rev-vdW-DF2 gives NH3* dissociation to NH2* and H* on the Al/Ni-terminated NiAl(110) surface at a preadsorbed NH coverage of 6.4 nm⁻² (in-plane cell area 0.94 nm²) (remark: this method missed its lab check on clean surfaces' barriers) a reverse activation barrier from the separately adsorbed products of 1.18 eV, an energy of the transition state relative to the gas-phase reactant of 0.36 eV and an energy of the transition state less that on the clean surface, both relative to the gas of 0.10 eV.
r2SCAN+rVV10//rev-vdW-DF2 predicts that the SiH3CH3* → SiH2CH3* + H* step on CsCl-type RuSi(110) with Ru/Si termination and a tmm precoverage of 2.1 nm⁻² (0.97 nm² cell, tmm: trimethylenemethane) (remark: the same calculation in rev-vdW-DF2 missed its lab check on clean surfaces' barriers) has a reverse activation barrier from the separately adsorbed products of 0.69 eV, an energy of the transition state relative to the gas-phase reactant of -1.18 eV and an energy of the transition state less that on the clean surface, both relative to the gas of 0.23 eV.
optB88-vdW//rev-vdW-DF2 predicts that the reaction Si2H6* → 2 SiH3* on Co/Si-terminated CoSi(100) precovered with 0.6 iPr-dad per nm² (1.56 nm² cell, iPr-dad: 1,4-diisopropyl-1,4-diazabutadiene) (remark: the same calculation in rev-vdW-DF2 missed its lab check on clean surfaces' barriers) has a reverse activation barrier from the separately adsorbed products of 0.91 eV and an energy of the transition state relative to the gas-phase reactant of -1.64 eV.
r2SCAN+rVV10//rev-vdW-DF2 gives H2O2* → OOH* + H* on Cp-precovered Ir(111) (1.9 Cp/nm²) (in-plane cell area 1.61 nm²) (remark: the same calculation in rev-vdW-DF2 missed its lab check on clean surfaces' barriers; an adsorbed state may be short-lived; the layer has a lower arrangement that the search missed) a reverse activation barrier from the separately adsorbed products of 0.84 eV.
RPBE//rev-vdW-DF2 predicts that the dissociation of adsorbed SiH2I2 into adsorbed SiH2I and adsorbed I on the Si-terminated (011) surface of IrSi (b < a < c setting) precovered with 8.9 Cl per nm² (in-plane cell area 1.57 nm²) (remark: DFT didn't follow the whole path) has a reverse activation barrier from the separately adsorbed products of 1.59 eV.
optB88-vdW//rev-vdW-DF2 predicts that the reaction Si3H8* → SiH3SiH2SiH2* + H* on Ni-terminated δ-Ni2Si(100) (axes b < a < c) precovered with 5.7 CO per nm² (in-plane cell area 1.05 nm²) (remark: the same calculation in rev-vdW-DF2 missed its lab check on clean surfaces' barriers; the layer rearranges into a higher form than its reference, and a lower one may exist) has a reverse activation barrier from the separately adsorbed products of 0.38 eV, an energy of the transition state relative to the gas-phase reactant of -1.40 eV and an energy of the transition state less that on the clean surface, both relative to the gas of 1.78 eV.
r2SCAN+rVV10//rev-vdW-DF2 gives the reaction SiH3Cl* → SiH3* + Cl* on Si-terminated NbSi2(10-12) precovered with 3.9 N(CH3)2 per nm² (1.53 nm² cell) (remark: the same calculation in rev-vdW-DF2 missed its lab check on clean surfaces' barriers; the surface itself rearranges; the layer rearranges into a higher form than its reference, and a lower one may exist; only an estimate, as no saddle converged) a reverse activation barrier from the separately adsorbed products of 0.98 eV.
optB88-vdW//rev-vdW-DF2 gives AlH(CH3)2(ads) → AlH(CH3)(ads) + CH3(ads) on IrAl(110) (Al/Ir termination, Al precoverage 3.9 nm⁻²) (in-plane cell area 1.02 nm²) (remark: the same calculation in rev-vdW-DF2 missed its lab check on clean surfaces' barriers; an adsorbed state may be short-lived; the saddle is mainly another motion than the bond's breaking) a reverse activation barrier from the separately adsorbed products of 1.86 eV.
rev-vdW-DF2 predicts that the reaction SiH3CH3* → SiH2CH3* + H* on Si-terminated PtSi(011) (axes b < a < c) precovered with 15.8 Si per nm² (in-plane cell area 1.58 nm²) (remark: this method missed its lab check on clean surfaces' barriers; the surface itself rearranges; the layer rearranges into a lower form than its reference; an adsorbed state may be short-lived; the search may have missed a lower arrangement of the layer) has a reverse activation barrier from the separately adsorbed products of 1.99 eV.
r2SCAN+rVV10//rev-vdW-DF2 predicts that SiH3CH3* → SiH2CH3* + H* on the Si-terminated TaSi2(10-12) surface with 7.9 CH3/nm² preadsorbed (in-plane cell area 1.53 nm²) (remark: the same calculation in rev-vdW-DF2 missed its lab check on clean surfaces' barriers; the surface itself rearranges; the layer rearranges into a higher form than its reference, and a lower one may exist; an adsorbed state may be short-lived; the layer has a lower arrangement that the search missed; counts from the reactant's rearranged layer; the top may be too high, as its layer is in a higher form than the reactant's; only an estimate, as no saddle converged) has a reverse activation barrier from the separately adsorbed products of 0.77 eV.
RPBE//rev-vdW-DF2 predicts that the decomposition of surface-bound HCOOH to surface-bound CHOH and O on Mo(321) with 5.4 coadsorbed I atoms per nm² (in-plane cell area 1.11 nm²) (remark: the layer rearranges into a higher form than its reference, and a lower one may exist) has a reverse activation barrier from the separately adsorbed products of 1.07 eV and an energy of the transition state less that on the clean surface, both relative to the gas of 1.19 eV.
rev-vdW-DF2 predicts that CH2CO* dissociating into CH2* and CO* on Si-terminated RhSi (MnP type) (011) (indexed with b < a < c) precovered with 15.2 Si per square nanometre (in-plane cell area 1.58 nm²) (remark: this method missed its lab check on clean surfaces' barriers; an adsorbed state may be short-lived; the surface itself rearranges) has a reverse activation barrier from the separately adsorbed products of 1.68 eV.
rev-vdW-DF2 gives the decomposition of Al(CH3)3* to Al(CH3)2* + CH3* on CH3-covered Al/Rh-terminated RhAl(110) at 7.9 CH3/nm² (in-plane cell area 1.01 nm²) (remark: this method missed its lab check on clean surfaces' barriers; the barrier may be too high, as the path starts above the reactants' lowest state) a reverse activation barrier from the separately adsorbed products of 0.36 eV and an energy of the transition state relative to the gas-phase reactant of 1.02 eV.
optB88-vdW//rev-vdW-DF2 predicts that the reaction MoOBr* → MoBr* + O* on Si-terminated Mo3Si(110) precovered with 17.7 Si per nm² (1.35 nm² cell) (remark: the same calculation in rev-vdW-DF2 missed its lab check on clean surfaces' barriers; the surface itself rearranges; an adsorbed state may be short-lived; the saddle has no imaginary mode on a rigid slab; the search may have missed a lower arrangement of the layer) has a reverse activation barrier from the separately adsorbed products of 1.41 eV.
rev-vdW-DF2 gives the reaction HCl* → Cl* + H* on Si-terminated tetragonal WSi2(112) precovered with 12.1 F per nm² (1.24 nm² cell) (remark: this method missed its lab check on clean surfaces' barriers; the surface itself rearranges; the layer rearranges into a higher form than its reference, and a lower one may exist; the layer has a lower arrangement that the search missed; the search may have missed a lower arrangement of the layer; may include a further rebuilding of the surface; the saddle is mainly another motion than the bond's breaking) a reverse activation barrier from the separately adsorbed products of 1.83 eV.
rev-vdW-DF2 gives fluorine-assisted abstraction NH3* + F* → NH2* + HF* on Ru(0001) precovered with 11.8 F per nm² (in-plane cell area 1.02 nm²) (remark: this method missed its lab check on clean surfaces' barriers; an adsorbed state may be short-lived) a reverse activation barrier from the separately adsorbed products of 1.06 eV.
optB88-vdW//rev-vdW-DF2 gives the reaction Si3H8* → SiH3SiH2* + SiH3* on Si-terminated CoSi2(111) precovered with 3.6 CO per nm² (1.12 nm² cell) (remark: the same calculation in rev-vdW-DF2 missed its lab check on clean surfaces' barriers; an adsorbed state may be short-lived) a reverse activation barrier from the separately adsorbed products of 1.66 eV.
r2SCAN+rVV10//rev-vdW-DF2 gives the dissociation of adsorbed SiH2Cl2 into adsorbed SiH2Cl and Cl on the Si-terminated C54-TiSi2(111) surface precovered with 4.4 CH3CH(CH3)O/nm² (in-plane cell area 1.36 nm²) (remark: the same calculation in rev-vdW-DF2 missed its lab check on clean surfaces' barriers; the surface itself rearranges; the layer rearranges into a higher form than its reference, and a lower one may exist; the layer has a lower arrangement that the search missed; counts from the reactant's rearranged layer; the top may be too high, as its layer is in a higher form than the reactant's; the search may have missed a lower arrangement of the layer; getting through the layer probably has a higher barrier) a reverse activation barrier from the separately adsorbed products of 0.67 eV.
RPBE//rev-vdW-DF2 gives the cleavage of SiH4* into SiH3* and H* on the (111) face of Ni/Si-terminated NiSi predosed with 1.9 Me-amd per square nanometre (1.54 nm² cell, Me-amd: N,N'-dimethylacetamidinate) (remark: the layer rearranges into a higher form than its reference, and a lower one may exist; the search may have missed a lower arrangement of the layer) a reverse activation barrier from the separately adsorbed products of 1.88 eV.
r2SCAN+rVV10//rev-vdW-DF2 gives the reaction Ti(CH3)Cl* → Ti(CH3)* + Cl* on Al-terminated Al3Ti(110) precovered with 5.7 Al(CH3) per nm² (1.4 nm² cell) (remark: the same calculation in rev-vdW-DF2 missed its lab check on clean surfaces' barriers; an adsorbed state may be short-lived; the layer has a lower arrangement that the search missed; the barrier may be too high, as the path starts above the reactants' lowest state; the layer rearranges into a higher form than its reference, and a lower one may exist; the search may have missed a lower arrangement of the layer) a reverse activation barrier from the separately adsorbed products of 0.62 eV.
rev-vdW-DF2 predicts that the reaction Al(CH3)3* → Al(CH3)2* + CH3* on Al/Sc-terminated Al3Sc(111) precovered with 10.3 Sc per nm² (1.16 nm² cell) (remark: this method missed its lab check on clean surfaces' barriers; the barrier may be too high, as the path starts above the reactants' lowest state) has a reverse activation barrier from the separately adsorbed products of 0.66 eV.
rev-vdW-DF2 gives the dissociation of adsorbed CO2 into adsorbed CO and adsorbed O on the Al-terminated (100) surface of RuAl precovered with 11.2 CO per nm² (in-plane cell area 1.07 nm²) (remark: this method missed its lab check on clean surfaces' barriers; the layer rearranges into a higher form than its reference, and a lower one may exist) a reverse activation barrier from the separately adsorbed products of 0.12 eV and an energy of the transition state relative to the gas-phase reactant of 0.85 eV.
RPBE//rev-vdW-DF2 predicts that the reaction C2* → 2 C* on Al/Co-terminated CoAl(110) precovered with 14.3 Al per nm² (0.91 nm² cell) (remark: the surface itself rearranges; the barrier may be too high, as the path starts above the reactants' lowest state) has a reverse activation barrier from the separately adsorbed products of 1.59 eV.
rev-vdW-DF2 predicts that the reaction SiCH3* + H* → CH4* + Si* on Si-terminated tetragonal MoSi2(112) precovered with 14.5 O per nm² (in-plane cell area 1.24 nm²) (remark: this method missed its lab check on clean surfaces' barriers; the surface itself rearranges; the layer rearranges into a higher form than its reference, and a lower one may exist; the layer has a lower arrangement that the search missed; may include a further rebuilding of the surface) has a reverse activation barrier from the separately adsorbed products of 1.73 eV.
r2SCAN+rVV10//rev-vdW-DF2 gives H2* → 2 H* on acac-precovered Rh(211) (2.2 acac/nm²) (1.78 nm² cell, acac: acetylacetonate) (remark: the same calculation in rev-vdW-DF2 missed its lab check on clean surfaces' barriers; the slab's lower magnetic state isn't used) a reverse activation barrier from the separately adsorbed products of 0.75 eV and an energy of the transition state relative to the gas-phase reactant of -0.30 eV.